Computed values

We ran DD-r2SCANH on B substituting for Al (site 2 of 3) in InAlN2 (space group Cm) (1 in 8) and found that its calculated widest gap near the Fermi level is 2.735 eV and its calculated gap between filled and empty levels is 2.735 eV. In the lab, Al0.5In0.5N (alloy, wurtzite, P63mc) shows an optical gap of 2.56 eV (film, sputtered on sapphire, degenerate n-type 10^20-10^21 cm-3, Burstein-Moss shifted).